Mg4SeSTe2 (space group I-4)
functional: HSE06 hybrid DFT
Debye temperature from elastic wave velocities: 239.8 K

monoclinic Ag₂Al₂SeS₃ (space group C2)
functional: HSE06 hybrid DFT
Debye temperature from elastic wave velocities: 271.3 K

hexagonal potassium lutetium oxide (KLuO₂) (space group P6₃/mmc)
functional: DFT (PBEsol)
Debye temperature from elastic wave velocities: 385.9 K

tetragonal RhPdZnAl intermetallic (space group P4mm)
functional: DFT (PBEsol)
Debye temperature from elastic wave velocities: 377.0 K

tetragonal ordered Mg₀.₅Zn₀.₅Pd (space group P4/mmm)
functional: DFT (PBEsol)
Debye temperature from elastic wave velocities: 326.4 K

Sr2ScO3F (space group P4/nmm)
functional: DFT (PBEsol)
Debye temperature from elastic wave velocities: 436.6 K

orthorhombic Hg₃TeSe₂ (space group Cmc2₁)
functional: Stillinger-Weber (force field)
Debye temperature from elastic wave velocities: 155.5 K

KCdFBr2 (space group P21/m)
functional: SevenNet-0+D3(BJ) (machine-learned potential)
Debye temperature from elastic wave velocities: 111.4 K

rhombohedral Zn₃Al₃Ga₂ intermetallic (space group R3̄m)
functional: HISS
remark: doubtful: it relaxed to a cell whose proportions differ from the given one's by over 8%
Debye temperature from elastic wave velocities: 375.3 K

orthorhombic ordered Sr₀.₅Ca₁.₅Si (space group Pmc2₁)
functional: PET-OMat-S+D3(BJ) (machine-learned potential)
Debye temperature from elastic wave velocities: 326.0 K

tetragonal Ru₄CoAu₄ intermetallic (space group I4/mmm)
functional: MACE-MPA-0 (machine-learned potential)
Debye temperature from elastic wave velocities: 280.6 K

monoclinic Mg₂SiGeO₆ (space group Cm)
functional: MACE-MPA-0 (machine-learned potential)
remark: doubtful: it relaxed to a cell whose proportions differ from the given one's by over 8%
Debye temperature from elastic wave velocities: 488.0 K